Simulation summary

Crystal, Space group, System, Theory, Electronic DOS in a window of about ±0.4 eV centered on the Fermi energy [states/eV per atom]
Nb5Ru, P4/mmm, "neutral Ru vacancy, 24-atom cell", DFT (LDA), 1.002
orthorhombic Sc5Fe2Cu, "Fmmm, #69", "copper-site gold (AuCu), 1 out of 4", DFT (r2SCAN), 1.061